Calculated properties

At the r²SCAN with HSE06 band edges level, the point defect W_Ta in Ta2ZnO6 (P4_2/mnm) shows a PL FWHM (300 K, hole capture, initial charge 0) of 0.70 eV. At the HSE06 + spin-orbit coupling level, p-type transport in Ag3SbSe4 (I-42m) shows a (PF/τ)_max (300 K) of 10 ×10¹⁰ W/(m K² s), a (PF/τ)_max (600 K) of 36 ×10¹⁰ W/(m K² s) and a (PF/τ)_max (900 K) of 61 ×10¹⁰ W/(m K² s). According to r2SCAN, AuAg2 (I4/mmm) has a principal EFG component V_zz at the Au site of 5.06 ×10²¹ V/m², an asymmetry parameter η of the Au EFG tensor of 0.00, an absolute value of the nuclear quadrupole coupling constant of gold of 66.9 MHz and a highest ν_NQR(Au) of 33.4 MHz. According to r2SCAN, Pd5Ni4 (I4/mmm) has a Ni 3d projected DOS at the Fermi level (states/eV per Ni atom) of 0.58 and a Pd 4d projected DOS at the Fermi level (states/eV per Pd atom) of 0.47.